Calculations on BaSrRu2O6 (space group No. 225) with DFT-PBEsol yield a mean atomic volume of 12.3 Å3/atom.